{"compound": "tetragonal FeSiTa4", "space_group": "No. 124", "method": "r2SCAN", "bulk elastic modulus [GPa]": 219}
{"compound": "orthorhombic Pt3Sr2", "space_group": "No. 64", "method": "r2SCAN", "theoretical density [g cm⁻³]": 10.89, "decomposition energy (negative if stable) [meV/atom]": -16, "atomization energy per atom [eV per atom]": 5.07, "electronic density of states at the Fermi level N(E_F) [per eV per atom]": 0.26}
{"compound": "tetragonal FeRh2Sn", "space_group": "No. 139", "method": "r2SCAN", "elongation ratio of the Wulff shape": 1, "flatness of the equilibrium crystal shape": 1.06, "Wulff-shape surface energy Σγ_hkl A_hkl/ΣA_hkl [J/m²]": 1.53, "ΔE_f (5 nm particle) [eV per atom]": -0.192, "sphericity Ψ of the equilibrium particle shape": 0.90}
{"compound": "hexagonal NTi2Zn", "space_group": "No. 194", "method": "r2SCAN", "bulk elastic modulus [GPa]": 153}
{"compound": "triclinic O11Sn4Sr4", "space_group": "No. 1", "method": "r2SCAN", "remark": "no self-trapped carrier was found", "self-trapping energy for holes [eV]": 0.00}
{"compound": "tetragonal AgGaMg2S4", "space_group": "No. 121", "method": "G₀W₀@r2SCAN (with r2SCAN's spin-orbit coupling added)", "calculated E_g^dir (G0W0+SOC) [eV]": 3.83, "calculated minimum direct gap minus fundamental gap from G0W0 with spin-orbit coupling [eV]": 0.10}
{"compound": "scheelite LuO4V", "system": "(001) surface", "method": "r2SCAN", "remark": "on (001), nearest to Lu and O", "activation barrier E_a for H2(ads) dissociation calculated with the r2SCAN functional [eV]": 1.29, "DFT-r2SCAN reaction barrier for H2 dissociation starting from the free molecule and clean surface [eV]": 1.145, "DFT-r2SCAN transition-state energy for bond cleavage in H2 [eV]": 1.15}
{"compound": "Ca23BiGe4O32", "space_group": "Amm2", "method": "HSE06", "remark": "the magnetic order is undecided", "maximum atomic magnetic moment μ_max [Bohr magnetons]": 0.12, "volume magnetization μ_0M [T]": 0.01}